Q: What does GGA-PBEsol give for the band of the bend of OH bonded to Hf (one mode per cell) at the reacting site after the step Hf-O-H* + Ti(OMe)4 → Hf-O-Ti(OMe)3* + MeOH (earlier: HfCl4 binds at O-H and loses Cl as HCl, then H2O replaces the grafted group's Cl with OH, releasing HCl (three times)) on SiO₂(101) (α-cristobalite, 4.9 single silanols/nm²) (lateral cell size 1.6 nm²) (remark: not checked against measurements; the product may have lower forms; less sure, as it couples to atoms that were held)?
A: The IR band intensity per simulation cell (electric field along the surface normal) is 62 km/mol.

Task: estimate the rev-vdW-DF2 result for the band of the rock of GeH3 bonded to Si (mixed with the motion of the slab's own bonds; 2 modes per cell) at the reacting site after the step GeH4(g) → GeH3* + H* (at the two atoms of one dimer (bare Si and bare Si)) on clean Si(001)-2×1 (2.4 nm² cell) (remark: not checked against measurements; the product may have lower forms).
Answer: IR band intensity per simulation cell (electric field along the surface normal) 1.2 km/mol